At the PBEsol level, the (100) surface of TiVGe2 [Imm2] (8.0 Å film) shows a γ_surf of 1.83 J/m^2.

According to PBEsol, Al3GaN6Sc2 [C2/m, monoclinic] has a cell volume per atom of 9.5 Å³ per atom.